## α-cristobalite SiO2(101) with a single-silanol density of 4.9 nm⁻², band of the O-H stretch of weakly hydrogen-bonded OH bonded to Si (4 modes per cell), 1.6 nm² cell
DFT (PBEsol) results
remark: not checked against measurements; rough, from few k-points
infrared intensity (per cell, summed over both in-plane directions): 2100 km/mol

## clean Si(001)-2×1, band of the bend of SiH bonded to C and two Si (mixed with the skeletal bend at C bonded to four Si; C-Si stretch of SiH2 bonded to C and Si; the highest in wavenumber of 3 such; one mode per cell) at the reacting site after the step Si2H6(g) → Si2H5* + H* (at the two atoms of one dimer (bare Si and bare C)), 2.4 nm² cell
DFT (PBEsol) results
remark: not checked against measurements; the product may have lower forms
infrared intensity (per cell, field normal to the surface): 12 km/mol